borophosphosilicate glass (Si28B6P4O75, B:P:Si = 3:2:14), reaction P-O + HCl → P-Cl + H-O of one molecule with one P-O bond, unreacted molecule beside a typical bond of length 1.57 Å, where the P under attack has 4 O neighbors and the departing O has 1 P and 1 Si, at 123° to the bond by r2SCAN+rVV10 (remark: the glass is a bond-switching model) -> Bader charge of the attacked P 3.77 e, Bader charge of the leaving O -1.59 e, Bader charge of the molecule's Cl -0.47 e, Bader charge of the transferred H 0.43 e